Simulation summary

According to DFT (r2SCAN), the (100) surface of CaO2 [Pna21] (7.0 Å film) has a VBM depth below vacuum of 4.6 eV.
According to DFT (PBEsol), the (0001) surface of Y2Se3 [R-3c] (9.6 Å film) has a VBM depth below vacuum of 6.6 eV.
At the DFT (PBEsol) level, AsBa$_2$GeN(0 1 0) surface [P2$_1$/m, #11] (t$_{film}$ = 4.2 Å) shows a VBM depth below vacuum of 3.0 eV.
According to HSEsol, a Br dopant on an I site (BrI) in a sheet of Ca$_2$I$_6$Mn (1 of 24 replaced) has a VBM depth below vacuum of 7.1 eV.
According to DFT (PBEsol), BiBrCa$_4$Te$_2$(1 0 0) surface [I4/mmm, #139] (t$_{film}$ = 12.5 Å) has a VBM depth below vacuum of 4.1 eV.
At the HLE17 level, the (001) surface of FeAl3 [P42/mnm] (12.6 Å film) shows a VBM depth below vacuum of 4.6 eV.
At the hybrid DFT (HSE06) level, Ga$_2$InP$_2$Sb(0 1 0) surface [Imm2, #44] (t$_{film}$ = 4.1 Å) shows a VBM depth below vacuum of 4.6 eV.
At the DFT (r2SCAN) level, a (0 1 0)-oriented surface of germanium disulfide (GeS$_2$) [Fdd2, #43] (t$_{film}$ = 20.7 Å) shows a VBM depth below vacuum of 6.5 eV.